Simulation summary

Within DFT (r2SCAN), a dilute Au dopant in tetragonal dimolybdenum nitride (remark: it replaces Mo) is found to have a ΔH_sol at saturation of 1.92 eV and a volume change ΔV of 5.5 Å³ per solute atom.

Within DFT (r2SCAN), a dilute Fe dopant in D022 titanium trialuminide (remark: it replaces Ti) is found to have a ΔH_sol at saturation of 0.61 eV, a volume change ΔV of -6.1 Å³ per solute atom and a magnetic moment of the solute atom of 2.4 μ_B.

Dilute O substituting for N in rhombohedral B9NSc in R-3m was studied in DFT (r2SCAN), where its ΔH_sol at saturation equals 1.83 eV and its volume change ΔV equals -0.2 Å³ per solute atom.

A dilute Si dopant in tetragonal Ca5Zn3 in I4/mcm was studied in DFT (r2SCAN) (remark: it replaces Zn), where its ΔH_sol at saturation equals 0.24 eV and its volume change ΔV equals -11.4 Å³ per solute atom.